## amorphous In-Ga-O with In:Ga = 1:5, O atom (bonded to 1 In and 2 Ga; 3.88 Å from the defect) at interstitial H (charge +1; as a hydroxyl; nearest metals Ga at 2.4 Å, Ga at 2.5 Å, In at 2.5 Å, Ga at 2.7 Å and Ga at 3.3 Å)
r2SCAN results
remark: such values missed their lab check; a learned potential made the glass
¹⁷O C_Q: 4.29 MHz
quadrupolar asymmetry: 0.75

## bare GaN (10-10) substrate, O atom (bonded to C, and to Ga of the surface) of intact adsorbed acetylacetone (enol), surface concentration Γ = 1.01 nm⁻²
HSE06 ΔSCF on r2SCAN+rVV10 geometries results
remark: its lab check passed, but had no case like this; at best metastable, as a reacted form is lower
O 1s binding energy (referenced to the vacuum level of the adsorbate-free surface, calibrated to one measured line): 536.68 eV